We ran revPBE+D3(BJ) on the (11-20) surface plane of AlInO3 (R3c) (d_slab = 7.7 Å) (remark: doubtful: it includes the strain energy of another functional's geometry) and found that its specific surface energy is 1.8 J m⁻².